[HSE06 hybrid DFT] Sr4Nb3O10(PO4) (P1, triclinic): calculated Eg^dir = 4.23 eV, calculated energy gap including spin-orbit interaction = 3.56 eV
[r2SCAN meta-GGA] Ti2Co6C (Fm-3m, cubic): incompressibility = 244 GPa
[r²SCAN+U] Rb2UF6 (Cmcm, orthorhombic): magnetisation μ0M = 0.15 T
[r2SCAN meta-GGA] Sc5Si4 (Pnma): d ln μ/d ln V of the magnetic moment μ = 1.36, bulk modulus B = 93.6 GPa
[r²SCAN shifted to the HSE06 gap] SrCu2GeS4 (C2): long-wavelength index of refraction = 2.45, clamped-ion dielectric permittivity ε(∞) = 5.99, RI at 589 nm = 2.63, Δn (long-wavelength limit) = 0.282, 589 nm birefringence = 0.372, photon energy at which the direct absorption coefficient reaches 1 μm⁻¹ = 2.87 eV
[r2SCAN meta-GGA] ZrNbCu (P4/nmm, tetragonal): resistivity–mean free path product along the worst axis = 19.0 ×10⁻¹⁶ Ω m²
[r2SCAN meta-GGA] Ti3V2B6 (Cmmm, orthorhombic): shear modulus = 225 GPa, tensile modulus = 520 GPa, lateral contraction ratio ν = 0.15, mass density = 4.98 g/cc, bulk modulus B = 250 GPa, universal anisotropy index A^U = 0.11
[r2SCAN meta-GGA] Pt4Cu3Si (I4/mmm, tetragonal): D(EF) with spin-orbit interaction = 0.34 per eV per atom, cohesive energy with SOC = 4.96 eV/atom
[r²SCAN+rVV10] C7H7BrO (P21, monoclinic): mean atoms-in-molecules (AIM) basin volume for C = 10.6 Å3, mean atoms-in-molecules (AIM) basin volume for H = 5.9 Å3, mean atoms-in-molecules (AIM) basin volume for O = 16.6 Å3, mean atoms-in-molecules (AIM) basin volume for Br = 33.8 Å3
[r2SCAN meta-GGA] LaPtGa2Al4 (P4/mmm, tetragonal): resistivity–mean free path product along the worst axis = 29.9 ×10⁻¹⁶ Ω m²
[r²SCAN+U shifted to the HSE06 gap] Li2Co3F8 (C2/m, monoclinic): photon energy at which the direct absorption coefficient reaches 1 μm⁻¹ = 4.91 eV, calculated absorption onset relative to the band gap = 0.14 eV, photon energy at which the direct absorption coefficient reaches 10 μm⁻¹ = 8.37 eV, absorption coefficient at 589 nm from direct transitions = 0.00 per μm, theoretical maximum power conversion efficiency of a 0.5 μm thick solar cell from direct absorption = 0.0 %
[HSE06 hybrid DFT] K2MgSnO4 (I-4, tetragonal): calculated bandgap = 4.42 eV